Computed values

Ho3NTe3 (space group Pnma)
functional: a learned potential, on a structure that the potential relaxed and DFT didn't
equilibrium volume V_0 from ML force field relaxation only (no DFT relaxation): 27.90 Å^3/atom
energy of formation ΔE_f from a machine-learned interatomic potential at the geometry optimized with that potential rather than DFT: -1.676 eV atom⁻¹
machine-learned force field energy above the hull of competing phases (MLFF-optimised geometry, not optimised by DFT): 44 meV/atom